Calculated properties

| Compound | Case | Functional | Remark | Ionization energy without geometry relaxation [eV] | First adiabatic ionization energy [eV] | Adiabatic electron affinity EA_ad [eV] | Anion vertical electron detachment energy (VEDE) [eV] |
|---|---|---|---|---|---|---|---|
| gaseous ZrF3(NH2) | name: amidotrifluorozirconium | CCSD(T)//ωB97X-D3(BJ) | not checked against measurements | 10.63 | 9.84 | 0.26 | 1.54 |